DFT results

Q: What does r²SCAN+rVV10 give for A-type yttrium sesquioxide?
A: The mass density is 5.59 g/cm³, the formation energy with respect to competing phases is 41 meV per atom and the cohesive energy per atom is 7.33 eV atom⁻¹.
Experiment gives Y2O3 (Ia-3) a density of 5.01 g/cm³ (theoretical density) and a cohesive energy of 7.257 eV per atom (heats of formation).